Computed values

* cubic BAs: DFT-PBEsol E_f -0.04 eV atom⁻¹
* Rb2PdH6 (Fm-3m): DFT-r2SCAN (remark: doubtful) reciprocal of the direction-averaged inverse hole effective mass 4.000 m_e
* hexagonal HfCo6Ge6 (P6/mmm, no. 191): PET-OMat-S (machine-learned potential) volume 13.2 Å3/atom
* Rh5Al3 (Cmmm): DFT-PBEsol density of states within about 0.2 eV of the Fermi energy 0.637 states/eV per atom, isotropic shear modulus μ (Hill approximation) 85.67 GPa, Young's modulus (Voigt–Reuss–Hill average) 227.8 GPa, ν (Hill average) 0.330, polycrystalline P-wave velocity 6.049 km s⁻¹, transverse sound velocity vt of the polycrystalline aggregate 3.048 km s⁻¹
* AuSbO2 (P63/mmc): MACE-MPA-0 (machine-learned potential) compression modulus 74 GPa
* YZn2Tl (Cmcm): TM density of states within about 0.2 eV of the Fermi energy 0.366 states/eV per atom
* rhombohedral CsRb3Gd4Se8 (R-3m, no. 166): HSE12 calculated band gap 2.76 eV
* tetragonal Ni6RhCo (P4/mmm, no. 123): PBEsol+DMFT largest long-lived d-shell local moment in the paramagnetic state 1.421 μB, instantaneous d-shell moment (maximum over sites) 1.800 μB, quasiparticle mass renormalisation 2.502
* Cs2YScSe4 (P-3m1): SevenNet-l3i5 (machine-learned potential) lowest zone-center optical phonon frequency (negative if imaginary) 31.26 1/cm
* orthorhombic NOCl (Pnma, no. 62): DSH calculated band gap 3.18 eV
* KScIn2Br6 (R3), at 6 GPa: OFR2 calculated Eg (direct) 2.454 eV
* tetragonal Sr2PbTiO6 (P4mm, no. 99): DFT-PBEsol calculated Eg (direct) 1.409 eV
* YSc4InN6 (P2/m): DFT-PBEsol volume 11.9 Å3/atom
* cubic YGaF6 (Fm-3m, no. 225): DFT-PBEsol compression modulus 95 GPa
* tetragonal Ba2CuGe2O7 (P-42_1m, no. 113): DFT-r2SCAN volume 16.4 Å3/atom
* trigonal Ru7Mn3 (P3m1, no. 156): PET-OMat-S (machine-learned potential) E_f 0.03 eV atom⁻¹
* rhombohedral Sr3Sc4O9 (R3, no. 146): DFT-PBEsol (remark: doubtful) reciprocal of the direction-averaged inverse hole effective mass 1.338 m_e
* monoclinic AuCl3 (P2_1/c, no. 14), P = 0.5 GPa: HSE06+D3 calculated band gap 2.54 eV
* orthorhombic LaY2RhPd2Sn3 (Amm2, no. 38): DFT-r2SCAN 589 nm reflectivity 46.26 %, refractive index at 589 nm 3.410, extinction coefficient k at 589 nm 2.436, refractive index at 193 nm 1.290, extinction coefficient k at 193 nm 2.083
* trigonal Ta2W9Mo (P-3m1, no. 164), (11-20) in-plane biaxial strain of +0.8%: EAM (force field) strain energy 3.135 meV atom⁻¹, mean biaxial stress (tension positive) 3.837 GPa
* rhombohedral V3Mo3Si2 (R32, no. 155), +1.8% shear, axes [1-100] and [0001]: DFT-PBEsol density of states within about 0.2 eV of the Fermi energy 0.410 states/eV per atom, strain energy 1.936 meV atom⁻¹, τ 2.594 GPa
* orthorhombic CoNiInSb (Pmma, no. 51), (100) in-plane biaxial strain of +1.5%: DFT (LDA) magnetic moment 0.14 μ_B/atom
* cubic Cs2KVBr6 (Fm-3m, no. 225), lattice parameters set to Cs2KVCl6 values: DFT (LDA) (remark: doubtful: the average over energy may be far from the value at the Fermi level itself, and can even change the other way) density of states within about 0.2 eV of the Fermi energy 0.698 states/eV per atom
* Ag, (110) in-plane biaxial strain of -1.5%: DFT (LDA) density of states within about 0.2 eV of the Fermi energy 0.267 states/eV per atom, mean Fermi velocity ⟨vF⟩ 14.08 10⁵ m/s